Calculated properties

We ran r2SCAN-D4//PBE0-D3(BJ) on the gas-phase reaction WO2Et2 → WO2HEt + C2H4 (remark: not checked against measurements) and found that its ΔrH(298 K) is 137.2 kJ mol⁻¹. We ran ωB97M-V//ωB97X-D3(BJ) on the gas-phase reaction CH3CH2SH + Si(NH2)4 → NH3 + Si(NH2)3(SCH2CH3) (second reactant: a molecular model of an amino group; surface modeled: silicon nitride) (remark: not checked against measurements) and found that its reaction enthalpy ΔH_r (298 K) is 9.4 kJ mol⁻¹, its reaction Gibbs energy Δ_rG at 100 °C and 1 bar is 13.7 kJ mol⁻¹, its reaction Gibbs energy Δ_rG at 200 °C and 1 bar is 15.6 kJ mol⁻¹, its reaction Gibbs energy Δ_rG at 300 °C and 1 bar is 17.7 kJ mol⁻¹ and its reaction Gibbs energy Δ_rG at 400 °C and 1 bar is 19.9 kJ mol⁻¹. We ran r2SCAN-D4//ωB97X-D3(BJ) on the insertion reaction SiH3N(CH3)2 + SiH2 → CH3N(CH3)SiH2SiH3 in the gas phase and found that its reaction enthalpy ΔH_r (298 K) is -246.9 kJ mol⁻¹. We ran r2SCAN-D4//ωB97X-D3(BJ) on the gas-phase silylation Ti(N(CH3)2)3Cp + SiH4 → Ti(N(CH3)2)3(SiH3) + CpH (remark: not checked against measurements) and found that its reaction enthalpy ΔH_r (298 K) is 133.9 kJ mol⁻¹. We ran PW6B95-D3(BJ)//ωB97X-D3(BJ) on the reaction of SiH3N(CH3)2 with HCl to form SiH2ClN(CH3)2 and H2 in the gas phase and found that its reaction enthalpy ΔH_r (298 K) is -103.4 kJ mol⁻¹. We ran ωB97M-V//ωB97X-D3(BJ) on the gas-phase oxidative addition Ir(C2H4)Cp + CH3OH → IrH(C2H4)(CH3O)Cp (remark: this method missed its lab check on transition metals' reaction enthalpies) and found that its reaction enthalpy ΔH_r (298 K) is -93.1 kJ mol⁻¹, its reaction Gibbs energy Δ_rG at 100 °C and 1 bar is -27.1 kJ mol⁻¹, its reaction Gibbs energy Δ_rG at 200 °C and 1 bar is -9.2 kJ mol⁻¹, its reaction Gibbs energy Δ_rG at 300 °C and 1 bar is 8.5 kJ mol⁻¹ and its reaction Gibbs energy Δ_rG at 400 °C and 1 bar is 26.2 kJ mol⁻¹. We ran ωB97M-V//PBE0-D3(BJ) on the gas-phase reaction Y(iPr-fmd)3 + H2O → Y(OH)(iPr-fmd)2 + HiPr-fmd (iPr-fmd: N,N'-diisopropylformamidinato) (remark: not checked against measurements) and found that its ΔrH(298 K) is 46.5 kJ mol⁻¹, its reaction Gibbs free energy at 298 K and 1 bar is 20 kJ mol⁻¹, its reaction Gibbs free energy at 500 K and 1 bar is -1 kJ mol⁻¹ and its reaction Gibbs free energy at 700 K and 1 bar is -22 kJ mol⁻¹. We ran r2SCAN-D4//PBE0-D3(BJ) on the gas-phase reaction Ni(dmamp)2 + NH3 → Ni(NH2)(dmamp) + Hdmamp (dmamp: 1-dimethylamino-2-methyl-2-propoxo) (remark: not checked against measurements; a ground state's spin is unsure; the program warned about an electronic state) and found that its ΔrH(298 K) is 120.6 kJ mol⁻¹. We ran rev-vdW-DF2//PBE0-D3(BJ) on the gas-phase reaction Co(tmeda)Cl2 → Co(CH3N(CH2)CH2CH2N(CH3)CH3)Cl + HCl (tmeda: tetramethylethylenediamine) (remark: not checked against measurements; a ground state's spin is unsure) and found that its heat of reaction, ΔH, at 298 K is 226.8 kJ mol⁻¹. When the gas-phase abstraction Rh(acac)(cod) + OH → Rh(cyclo[CH2CH2CHCHCH2CHCHCH])(acac) + H2O (acac: acetylacetonate, cod: 1,5-cyclooctadiene) is calculated with PBE0-D3(BJ)//ωB97X-D3(BJ) (remark: the same calculation in ωB97M-V missed its lab check on transition metals' reaction enthalpies), the reaction enthalpy ΔH_r (298 K) is -120.3 kJ mol⁻¹. When the gas-phase oxidative addition Ru(C2H5)Cp(CO) + SiH4 → RuH(C2H5)(SiH3)Cp(CO) is calculated with PW6B95-D3(BJ)//ωB97X-D3(BJ) (remark: the same calculation in ωB97M-V missed its lab check on transition metals' reaction enthalpies; the bond is only partly broken in the product), the reaction enthalpy ΔH_r (298 K) is -81.1 kJ mol⁻¹. We ran r2SCAN-D4//ωB97X-D3(BJ) on the insertion reaction CuI + SiH2 → Cu(SiH2I) in the gas phase (remark: the same calculation in ωB97M-V missed its lab check on transition metals' reaction enthalpies) and found that its reaction enthalpy ΔH_r (298 K) is -242.5 kJ mol⁻¹. When the gas-phase reaction B(NiPr2)3 → B(NHiPr)(NiPr2)2 + propene is calculated with PBE0-D3(BJ) (remark: not checked against measurements), the ΔrH(298 K) is 43.5 kJ mol⁻¹ and the entropy of reaction at 298 K and 1 bar is 227 J/(mol K). When the gas-phase reaction BMe3 + NH3 → BMe2(NH2) + CH4 is calculated with ωB97M(2)//PBE0-D3(BJ) (remark: not checked against measurements), the ΔrH(298 K) is -129.2 kJ mol⁻¹. We ran rev-vdW-DF2//PBE0-D3(BJ) on the gas-phase reaction BH2OC(CF3)(CHC(CF3)(O)) → BOC(CF3)(CHC(CF3)(O)) + H2 (remark: not checked against measurements) and found that its heat of reaction, ΔH, at 298 K is 203.2 kJ mol⁻¹. When the gas-phase reaction Mo(N(CH3)2)4 + HOSiH2OSiH2OH → Mo(OSiH2OSiH2OH)(N(CH3)2)3 + HN(CH3)2 (second reactant: a molecular model of a pair of neighbouring silanols; surface modeled: silica) is calculated with PW6B95-D3(BJ)//ωB97X-D3(BJ) (remark: not checked against measurements), the reaction enthalpy ΔH_r (298 K) is -58.4 kJ mol⁻¹.